Calculated properties

Task: estimate the ωB97M-V/SMD//B3LYP-D4 result for the second transition state in the aqueous cleavage of the Si-C bond of Si(OH)₃-CH₃ (a low-k organosilicate cluster model) by HF (4 further explicit waters, etchant at 1 mol/L, associative path; at this point: Si-C breaks and 4 H transfers).
Answer: Wiberg bond index (WBI) for the Si-C bond to the departing group 0.42, IAO charge on the central Si atom 1.88 e and intrinsic atomic orbital (IAO) charge of the departing carbon -0.89 e

Q: What does PBEsol ΔSCF on r2SCAN+rVV10 geometries give for a C atom (in C5HCuF6O2; bonded to 3 F and C; one of 2 alike) of the adsorbed product of the step Si-H* + Cu(hfac)2 → Si-Cu(hfac)* + Hhfac on hydrogen-passivated Si(100)-2×1 surface with a single H on every dimer atom (coverage 0.85 per nm²) (remark: its lab check passed, but had no case like this; the product may have lower forms)?
A: The C 1s core ionization energy (relative to the vacuum level of the surface with no adsorbate, calibrated using one experimental peak) is 296.57 eV.

Q: What does r²SCAN give for a Zn atom (bonded to 4 O; 3.07 Å from the defect) at an O vacancy holding one H (charge -1; as H on metal; the missing O was bonded to 2 In, 1 Ga and 1 Zn; nearest metals In at 2.0 Å, In at 2.2 Å, Zn at 2.5 Å, Ga at 3.0 Å and Zn at 3.1 Å) in amorphous phase of In-Ga-Zn-O with 2:1:3 cation stoichiometry (remark: such values missed their lab check; a learned potential made the glass; metals trap two of the electrons, and in HSE06 such forms are almost never as stable as charge +1)?
A: The C_Q (e²qQ/h) of ⁶⁷Zn is -16.6 MHz and the electric field gradient asymmetry parameter is 0.61.

Q: What does HSE06 give for self-trapped holes (a peroxide at charge +2) in amorphous In-Ga-Zn oxide (In:Ga:Zn = 5:1:3) (remark: a learned potential made the glass; not checked against measurements, and a related check on crystals missed)?
A: The standard deviation σ of the height of the (+2/0) defect transition level above the valence band edge, over sites at the VB top is 0.14 eV.

Q: What does rev-vdW-DF2 give for the reaction Rh(C2H4)2(acac)(g) + 7/2 N2H4(g) → Rh(s) + 7 HCN(g) + 2 CO(g) + 11 H2(g) (acac: acetylacetonate) (remark: this method missed its lab check, putting depositions too far uphill)?
A: The reaction energy (electronic) is 11.25 eV, the thermodynamic driving force as ΔG of reaction at 200 °C, each gas at 1 bar is -1.90 eV, the thermodynamic driving force as ΔG of reaction at 300 °C, each gas at 1 bar is -4.03 eV and the thermodynamic driving force as ΔG of reaction at 400 °C, each gas at 1 bar is -6.18 eV.

Q: What does r²SCAN give for the C-C pair (C off-centre on a vacant Ni site) in NiSi (Pnma) (MnP type structure, 96-site supercell, 2.78 Å apart, on lattice sites 2.65 Å apart, sharing no host neighbours, one C beside 3 Si and 1 Ni, one C beside 4 Si) (remark: not checked against measurements; may include binding to the vacancy beside C; the interaction reaches far, so further shells and periodic images may matter)?
A: The binding energy Eb (positive values indicate an attractive interaction) is 0.823 eV.

Task: estimate the RPBE result for the TaC(100)-supported Re_5 cluster (bare support) (lowest form found, unreacted with the surface) (remark: the same calculation in r2SCAN+rVV10 missed its lab check).
Answer: energy gain per atom on clustering of isolated adatoms (positive if clustering is favourable) 1.89 eV, E_detach (one atom to an isolated adatom) 2.27 eV, E_form per atom (vs. bulk metal) 1.52 eV, binding energy per atom relative to free atoms (positive = bound) 5.52 eV and fragmentation energy, N → 3 + 2 atoms, both fragments adsorbed 3.48 eV

Q: What does LAK on r2SCAN geometries give for an O atom (bonded to 4 In at 2.22 to 2.62 Å) in In-Zn-O in the amorphous phase (In:Zn at. ratio 5:1) (defect-free, quenched sample 7) (remark: such values missed their lab check; a learned potential made the glass; the sign means little, as η is near 1)?
A: The NQCC C_Q for ¹⁷O is 1.52 MHz.